{"compound": "YIn2GaN4", "space_group": "P-42m, no. 111", "method": "hybrid DFT (HSE06)", "average electron effective mass [mₑ]": 0.19}
{"compound": "CdSnGe2O6", "space_group": "R3, no. 146", "method": "DFT (LDA)", "average electron effective mass [mₑ]": 0.79}
{"compound": "Ag2MgHgF6", "space_group": "R-3", "method": "SCAN+rVV10", "average electron effective mass [mₑ]": 0.47}
{"compound": "RbAuSeTe2", "space_group": "C2/c, no. 15", "method": "DFT (r2SCAN)", "average electron effective mass [mₑ]": 0.63}
{"compound": "CaPbSO6", "space_group": "P312", "method": "HISS+SOC", "average electron effective mass [mₑ]": 0.50}
{"compound": "Sr2AgAuO4", "space_group": "C2/m", "method": "DFT (LDA)", "average electron effective mass [mₑ]": 0.33}
{"compound": "Al3AsSb2", "space_group": "P3m1", "method": "r2SCAN+SOC", "average electron effective mass [mₑ]": 0.13}
{"compound": "Fr3At2IBr3Cl3", "space_group": "Cm", "method": "DFT-PBEsol", "average electron effective mass [mₑ]": 0.62}
{"compound": "Cd2BeZnS2Se2", "space_group": "Pm, no. 6", "method": "r2SCAN+D3(BJ)-ATM", "average electron effective mass [mₑ]": 0.18}
{"compound": "RbBrF2", "space_group": "P6_3/mmc, no. 194", "method": "MGGAC", "average electron effective mass [mₑ]": 1.13}
{"compound": "RbTaSICl3", "space_group": "P1, no. 1", "method": "DFT-PBEsol", "average electron effective mass [mₑ]": 1.63}
{"compound": "InBiTe2", "space_group": "R3m, no. 160", "method": "DFT (r2SCAN)", "average electron effective mass [mₑ]": 0.23}
{"compound": "Te2P2Se", "space_group": "R-3m", "method": "MGGAC", "average electron effective mass [mₑ]": 0.22}
{"compound": "Al5As4Sb", "space_group": "I-4m2", "method": "hybrid DFT (HSE06)", "remark": "doubtful", "average electron effective mass [mₑ]": 0.34}
{"compound": "K2SrCdBiSb", "space_group": "I2_12_12_1, no. 24", "method": "hybrid DFT (HSE06)", "average electron effective mass [mₑ]": 0.10}
{"compound": "BiGaS3", "space_group": "P2_1/m, no. 11", "method": "r2SCAN-L", "average electron effective mass [mₑ]": 0.47}